Calculated properties

| crystal | space group | case | theory | result | expt. |
|---|---|---|---|---|---|
| NaMnTiI₆ | P312, #149 | double counting: following, kelvin: 600 | PBEsol+DMFT at 600 K | proportion of states on the magnetic ions at that gap's poorer edge 85 % | - |
| Li2Ge2Se5 | Cmc21 | - | DFT-r2SCAN | cell volume per atom 25.4 A^3/atom | - |
| NaGeO₂(OH) | P2₁, #4 | - | r²SCAN+rVV10 | ρ 3.48 g cm⁻³; E_coh 4.39 eV atom⁻¹ | - |
| Mg₂Mn₃Fe₇O₁₆ | Cm, #8 | - | r²SCAN+U | cell volume per atom 10.9 A^3/atom | - |
| Li₅GeN₃ | Imm2, #44 | - | r²SCAN+rVV10 | total magnetic moment per atom 0.00 μ_B/atom | - |
| Tl3Cr(O2)4 | I-42m | - | r²SCAN+U | maximum local magnetic moment 1.11 μB; μ_0M_s 0.00 T; energy by which FM order is favored over the best competing order -1 meV per magnetic atom | - |
| BaSrFe2O6 | R-3m | - | DFT-r2SCAN | cell volume per atom 12.5 A^3/atom | - |
| MgPt | P2₁3, #198 | - | DFT-PBE | total magnetic moment per atom 0.00 μ_B/atom | - |
| Cr₂TaWO₈ | Cmmm, #65 | - | DFT-r2SCAN | calculated E_gap 0.37 eV | - |
| BeP₂O₆ | P6₂22, #180 | - | DFT-r2SCAN | total magnetic moment per atom 0.00 μ_B/atom | - |
| Li₃Co₂Ga₄ | P3̄m1, #164 | - | DFT-r2SCAN | maximum local magnetic moment 0.77 μB; μ_0M_s 0.00 T; magnitude of the spin polarization at the Fermi level 0.0 %; energy by which FM order is favored over the best competing order -19 meV per magnetic atom | - |
| Na₂AuTl | P6₃/mmc, #194 | - | DFT-r2SCAN | total magnetic moment per atom 0.00 μ_B/atom | - |
| CrRe₂O₆ | P4₂/mnm, #136 | - | DFT-r2SCAN | current spin polarization along the optimal direction 0.0 %; max. AM spin splitting 0.00 eV; average AM spin splitting 0.000 eV; energy of the lowest non-altermagnetic order relative to the lowest altermagnetic order -6.8 meV per magnetic atom | - |
| BaPt₂O₄ | I4₁/a, #88 | - | DFT-r2SCAN | cell volume per atom 14.8 A^3/atom | - |
| C₂NS₂Br₃ | Cm, #8 | - | r²SCAN+D4 | E_f 0.23 eV atom⁻¹ | - |
| La₂CdO₂Se₂ | P4₂/nmc, #137 | - | DFT-r2SCAN | ρ 6.18 g cm⁻³; decomposition energy (negative if stable) -13 meV per atom; E_coh 5.47 eV atom⁻¹ | density = 6.256 g/cm³ (tetragonal, calculated from lattice parameters) |
| LiBiS2 | R-3m | - | DFT-r2SCAN | calculated E_gap 1.77 eV | - |
| Ba₂LuTaO₆ | Fm3̄m, #225 | - | DFT-PBE | ρ 8.01 g cm⁻³; decomposition energy (negative if stable) -64 meV per atom; E_coh 6.65 eV atom⁻¹ | - |
| Zr₃P | Pnma, #62 | - | DFT-PBEsol | ρ 6.58 g cm⁻³; density of states at the Fermi level 0.90 per eV per atom | - |
| RbFePdF₆ | I4̄, #82 | - | r²SCAN+U | maximum local magnetic moment 3.98 μB; μ_0M_s 0.00 T; energy by which FM order is favored over the best competing order -4 meV per magnetic atom | - |
| Cs₂ScAlS₄ | C2/c, #15 | - | G0W0 with the Bethe-Salpeter equation (from r²SCAN) | calculated optical bandgap at the G0W0/BSE level 4.05 eV; lowest zero-momentum exciton energy EX (G0W0/BSE) 4.05 eV; calculated electron–hole binding energy counted in the optical gap E_opt 1.11 eV | - |
| RbZrSbO5 | Pnma | - | DFT-r2SCAN | ρ 4.96 g cm⁻³; decomposition energy (negative if stable) 88 meV per atom; E_coh 5.30 eV atom⁻¹ | - |
| SrRhH₈ | I4mm, #107 | - | DFT-r2SCAN | E_f -0.13 eV atom⁻¹ | - |
| ZnCo₂MnO₄ | R3̄m, #166 | - | r²SCAN+U+rVV10 | E_f -1.50 eV atom⁻¹ | - |